Computed values

Zn3SnSe4 (space group #160) was studied in CAM-B3LYP, where its calculated smallest direct gap equals 3.905 eV.
Within RS-DDH, Y2CaGeO6 (space group #148) is found to have a calculated smallest direct gap of 7.010 eV.
Li2TiO3 (space group Cmmm) was studied in HSE06 hybrid DFT, where its calculated smallest direct gap equals 4.558 eV.
Within HSE06 hybrid DFT, wolframite indium orthotantalate ((001) in-plane biaxial strain of +1%) is found to have a calculated smallest direct gap of 5.492 eV, an energy relative to the unstrained cell of 2.234 meV/atom and a mean in-plane stress, positive in tension of 2.922 GPa.